DFT results

With r²SCAN, we obtain for an O atom (bonded to 1 In, 1 Ga and 1 Zn; 3.41 Å from the defect) at interstitial H (charge +1; as a hydroxyl; nearest metals Ga at 2.4 Å, Zn at 2.4 Å, Zn at 2.6 Å, Zn at 2.9 Å and Zn at 3.2 Å) in a-InGaZnO4 (cooling rate 270 K/ps) (remark: not checked against measurements; a learned potential made the glass; without the cell's charged background, about 0.2 eV higher per unit of positive charge; with the core hole its sign may differ) an initial-state O 1s binding-energy shift (relative to its element's mean in the defect-free film) of -0.18 eV and an initial-state O 1s binding-energy shift (relative to the same atom without the defect) of 0.07 eV.